1. CdPb3SSe3 (Imm2): mTASK electron effective mass m* 0.35 m_e
2. AlGa4NP4 (R3m), -4.5% biaxial strain in the (0001) plane: PET-OMat-S (machine-learned potential) cell volume per atom 17.4 Å^3/atom
3. CuLi2AsS4 (I-42m): PBEsol electron effective mass m* 0.38 m_e
4. RuNi3Al4 (P4/mmm): PET-OMat-S (machine-learned potential) compression modulus 168 GPa